Simulation summary

[ωB97X-D3(BJ)] gaseous triaz⁻, singlet, anion of: the neutral radical of the 1,3-diisopropyltriazenido ligand: d_max(N–N bond) = 1.297 Å